Calculated properties

PBE0@PBE run on ordered Hf0.75Zr0.25O2 [Pmm2], neutral vacancy on the O sublattice (V_O) (site 6 of 6), 24 atoms per supercell finished: theoretical widest band gap in the vicinity of the Fermi level = 3.298 eV, theoretical HOMO-LUMO energy gap ΔEHL = 2.790 eV
GGA-PBEsol run on AuLa2Pt3SiSn3 [P1] finished: E_form = -0.81 eV/atom
GGA-PBEsol run on C40 Si2V [P6_422], (0001) face, 6.4 Å thick film (remark: doubtful: it includes the strain energy of another functional's geometry) finished: surface energy per unit area = 2.48 J/m²
r2SCAN meta-GGA run on B2NP [R3m], (11-20) face, 4.3 Å thick film (remark: doubtful: it includes the strain energy of another functional's geometry) finished: surface energy per unit area = 1.00 J/m²
GGA-PBE run on CuCr4AlTe8 [I-4m2], Sb substituting for Te (next to 1 Al and 3 Cr), 1 in 16 finished: cell parameter a = 8.026 Å, length of lattice vector c = 11.37 Å, mean dopant–neighbour distance over the 4 closest atoms = 2.721 Å, relative change in mean atomic volume = -0.610 %
rigid-ion Morse (force field) run on MgO3Zn2 [Imm2], (0 1 0) face, 14.5 Å thick film finished: surface energy per unit area = 1.28 J/m²
BLYP run on Se4Ti3 [P6_3/m], S-on-Se substitution (S_Se) (4-fold site), sublattice concentration 1/16 finished: DOS within ~0.4 eV of EF = 0.605 states/eV per atom
GGA-PBE run on ordered GeS0.5Se0.5, Sb-on-S substitution (Sb_S) (site 1 of 2) in a sheet, with 25% antimony finished: vertical distance between the top and bottom atoms = 3.194 Å, mean dopant–neighbour distance over the 3 closest atoms = 2.830 Å, relative change in area per atom = -1.698 %
r2SCAN meta-GGA run on Al6As3P2Sb [Cm] (remark: doubtful: it includes the strain energy of another functional's geometry) finished: Al2PAs–Al2SbAs mixing energy (R3m endmembers as reference) = 2.243 meV atom⁻¹
r2SCAN meta-GGA run on L21 FeRu2Sn, (1 1 0) face, 4.3 Å thick film finished: DOS within ~0.2 eV of EF = 1.037 states/eV per atom, spin polarisation near the Fermi level = 5.78 %, maximum atom-resolved spin moment = 3.075 Bohr magnetons
GGA-PBEsol run on Hf4NiP [P4/mcc], (1 0 1) face, 8.0 Å thick film finished: surface energy per unit area = 2.08 J/m²
MACE-MPA-0 (machine-learned potential) run on ordered Sr0.5Ca0.5ZrNb2O8 [C2] finished: GH = 47.20 GPa, Young's modulus E in the Hill approximation = 126.6 GPa, frequency of the highest optical mode at Γ in the computed cell = 776.8 cm^-1, CaZrNb2O8–SrZrNb2O8 mixing energy (C2 endmembers as reference) = 1.398 meV atom⁻¹